crystal, symmetry, system, functional, remark, result
Hf2TiSe6, P-3m1, "neutral Ti-on-Hf antisite, 36-atom cell", PBE+D3(BJ), doubtful, electronic density of states near the Fermi level (within about 0.4 eV) 0.221 states/eV per atom
Co₂NiCu(100) slab, "I4/mmm, tetragonal", 3.4 Å slab, DFT (PBEsol), -, mean NN distance 2.333 Å; film thickness (nucleus to nucleus) 2.119 Å; closest atom–atom distance 2.281 Å
GeSiO4, Cmmm, "(010) surface, 12.3 Å film", DFT (PBEsol), -, ionization potential 7.81 eV
MgZn₃O₄(010) slab, "Amm2, orthorhombic", 11.9 Å slab, WC, -, electron affinity 5.86 eV
InGa₂AlP₄, "Amm2, orthorhombic", "neutral In-on-Al antisite (In_{Al}), 32 atoms per supercell", DFT (PBEsol), -, calculated largest energy gap near the Fermi level 1.158 eV; calculated occupied-unoccupied gap 1.158 eV
Cd₂SeTe(112̄0) slab, "R3m, rhombohedral", 8.9 Å slab, DFT-LDA, -, electron affinity 4.23 eV
sodium bismuth sulfide(112̄0) slab, "R3̄m, rhombohedral", 4.0 Å slab, DFT (PBEsol), -, electron affinity 2.58 eV
strontium selenide, "Fm3̄m, cubic", "neutral vacant Se site (Va_{Se}), 32 atoms per supercell", PBEsol+D3, -, max. atomic spin moment ms 0.000 Bohr magnetons
nickeline (nickel arsenide), "P6₃/mmc, hexagonal", -, DFT (PBEsol), doubtful, mean carrier speed at the Fermi energy 5.188 10⁵ m/s
Cd₂SSe(100) slab, "P4/nmm, tetragonal", 10.0 Å slab, r²SCAN+D4, -, electronic density of states near the Fermi level (within about 0.2 eV) 0.048 states/eV per atom
rutile vanadium dioxide(001) slab, -, 4.3 Å slab, DFT (PBE), -, surface energy 1.42 J m-2
HfZrSi₂O₈, "I4̄m2, tetragonal", -, DFT (PBEsol), doubtful: it includes the strain energy of another functional's geometry, E_f -3.27 eV/atom